Calculated properties

Hf3NZn in C2/m, #12 was studied in r²SCAN, where its absorption cross section per unit volume of a small sphere in water from 400 to 700 nm equals 14 μm²/μm³ and its absorption cross section per unit volume of a small sphere in water from 700 to 1350 nm equals 4.9 μm²/μm³.
Within r²SCAN, Au7Pd4Pt in P-3m1, #164 is found to have an absorption cross section per unit volume of a small sphere in water from 400 to 700 nm of 20 μm²/μm³ and an absorption cross section per unit volume of a small sphere in water from 700 to 1350 nm of 3.9 μm²/μm³.
AuLa2Ni in Pmn2_1, #31 was studied in r²SCAN, where its absorption cross section per unit volume of a small sphere in water from 400 to 700 nm equals 18 μm²/μm³ and its absorption cross section per unit volume of a small sphere in water from 700 to 1350 nm equals 5.1 μm²/μm³.
Within r²SCAN, Zr6RhP2 in P-62m is found to have an absorption cross section per unit volume of a small sphere in water from 400 to 700 nm of 15 μm²/μm³ and an absorption cross section per unit volume of a small sphere in water from 700 to 1350 nm of 4.0 μm²/μm³.
Cu2TiZn in Fm-3m, #225 was studied in r²SCAN, where its absorption cross section per unit volume of a small sphere in water from 400 to 700 nm equals 17 μm²/μm³ and its absorption cross section per unit volume of a small sphere in water from 700 to 1350 nm equals 6.6 μm²/μm³.
HfIr5Nb4 in P4/mmm, #123 was studied in r²SCAN, where its absorption cross section per unit volume of a small sphere in water from 400 to 700 nm equals 7.9 μm²/μm³ and its absorption cross section per unit volume of a small sphere in water from 700 to 1350 nm equals 7.0 μm²/μm³.
Al2Ba3Sn2 in Immm, #71 was studied in r²SCAN, where its absorption cross section per unit volume of a small sphere in water from 400 to 700 nm equals 13 μm²/μm³ and its absorption cross section per unit volume of a small sphere in water from 700 to 1350 nm equals 4.2 μm²/μm³.
Within r²SCAN, Pt4Ti3 in R-3, #148 is found to have an absorption cross section per unit volume of a small sphere in water from 400 to 700 nm of 11 μm²/μm³ and an absorption cross section per unit volume of a small sphere in water from 700 to 1350 nm of 4.2 μm²/μm³.
BiCaO3 in R-3, #148 was studied in r²SCAN, where its absorption cross section per unit volume of a small sphere in water from 400 to 700 nm equals 5.3 μm²/μm³ and its absorption cross section per unit volume of a small sphere in water from 700 to 1350 nm equals 0.93 μm²/μm³.
Within r²SCAN, AuInScZr in P4mm, #99 is found to have an absorption cross section per unit volume of a small sphere in water from 400 to 700 nm of 17 μm²/μm³ and an absorption cross section per unit volume of a small sphere in water from 700 to 1350 nm of 6.9 μm²/μm³.
Within r²SCAN, Mn3Ni2 in P4/mmm, #123 is found to have an absorption cross section per unit volume of a small sphere in water from 400 to 700 nm of 19 μm²/μm³ and an absorption cross section per unit volume of a small sphere in water from 700 to 1350 nm of 6.6 μm²/μm³.
AlAu2Sc3 in P4/mmm, #123 was studied in r²SCAN, where its absorption cross section per unit volume of a small sphere in water from 400 to 700 nm equals 21 μm²/μm³ and its absorption cross section per unit volume of a small sphere in water from 700 to 1350 nm equals 6.8 μm²/μm³.